Calculated properties

formula; functional; energy relative to the starting structure [eV]
Si: silicon with 1 N and 2 Si added, structure d5971b; PBEsol; -0.13